First-principles data

Compound & System & Theory & Remark & Result \\
\hline
otherwise hydrogen-covered silicon (001)-(2×1) surface & reaction Cl* + H* → HCl(g) (recombinative desorption; both atoms leave one Si atom) with both atoms from the first of two neighbouring top atoms that aren't dimerised (SiH-Cl and GeH-H), 2.36 nm² surface cell & transition-state theory on ωB97M-V//r2SCAN+rVV10 & r2SCAN+rVV10 missed its lab check on barriers & log₁₀ of the first-order rate constant for barrier crossing at 400 °C, in s⁻¹ -7.8; log₁₀ of the first-order rate constant for barrier crossing at 600 °C, in s⁻¹ -2.8; log₁₀ of the first-order rate constant for barrier crossing at 800 °C, in s⁻¹ 0.4; log₁₀ of the first-order rate constant for barrier crossing at 1000 °C, in s⁻¹ 2.5 \\
otherwise H-covered Si(110) & reaction SiH2CH3* + H* → SiH2* + CH4(g) (elimination from an adsorbed fragment; the group's CH3 leaves with the other site's H) at two bonded surface atoms (Ge-SiH2CH3 and Ge-H), 1.25 nm² cell & transition-state theory on RPBE//r2SCAN+rVV10 & not checked against measurements & log10 of the rate constant of crossing the barrier in s⁻¹ (from the start of the path, 400 °C) -4.3; log10 of the rate constant of crossing the barrier in s⁻¹ (from the start of the path, 600 °C) -0.2; log10 of the rate constant of crossing the barrier in s⁻¹ (from the start of the path, 800 °C) 2.3; log10 of the rate constant of crossing the barrier in s⁻¹ (from the start of the path, 1000 °C) 4.1 \\
hydroxylated α-cristobalite SiO2(101) surface with a single-silanol density of 4.9 OH/nm² & etch step (*O)3Si(OH) + HF(g) + HF(g) → (*O)2SiF(OH) + *OH + HF(g) (HF breaking the Si-O back bond, with a second HF as the proton's relay), 1.63 nm² surface cell & transition-state theory on HSE06-D3(BJ)//r2SCAN+rVV10 & r2SCAN+rVV10 missed its lab check on barriers & log10 of the first-order rate constant in s⁻¹ for reaction of the adsorbed reactant at 25 °C -12.7; log10 of the first-order rate constant in s⁻¹ for reaction of the adsorbed reactant at 250 °C -2.1; log10 of the first-order rate constant in s⁻¹ for reaction of the adsorbed reactant at 600 °C 3.6 \\